Computed values

A Fe_Ir center in tetragonal Sr2IrCoSi2 (#115) (substituted fraction x = 1/4) was studied in MS1, where its average DOS within approximately ±0.4 eV of the Fermi level equals 0.532 states/eV per atom.

trigonal Al5InSb6 (#157) was studied in PBEsol0, where its volume equals 29 A^3/atom.

Within r²SCAN, a Si_Ge center in hexagonal BaNi2Ge (#194) (substituted fraction x = 1/8) is found to have an average DOS within approximately ±0.4 eV of the Fermi level of 0.664 states/eV per atom.

trigonal Au3Sb2 (#164) was studied in r²SCAN (remark: doubtful: it includes the strain energy of another functional's geometry), where its formation energy from the elements equals 0.0 eV/atom.

A Mn_Ag center (site 2 of 2) in triclinic BaAg2SnS3Se (#1) (substituted fraction x = 1/8) was studied in HSE06, where its calculated maximum gap around the Fermi energy equals 0.499 eV, its calculated electronic gap between occupied and empty levels equals 0.377 eV, its total magnetization of the cell equals 4.002 Bohr magnetons and its largest local spin magnetic moment μ_spin equals 4.404 Bohr magnetons.

Within PBEsol, a neutral Ti_In center in tetragonal Ti3Au2In (#123) (pure-element reservoirs, 24-atom supercell) is found to have a formation energy of 0.4 eV.

a trigonal RbLiGeF6(11-20) slab (#149) (d_slab = 7.8 Å) was studied in r2SCAN+D3(BJ), where its conduction band minimum below the vacuum level equals 3.2 eV.

The (010) surface of HfO2 (Pmn21) (10.2 Å film) was studied in HSE06, where its ionisation energy equals 8.9 eV.